DFT results

Compound & Space group & Method & Reaction energy ΔE_rxn for loss of manganese as a solid [eV per Mn atom] \\
\hline
Mn2RhIr & Cmmm & DFT (r2SCAN) & 0.80 \\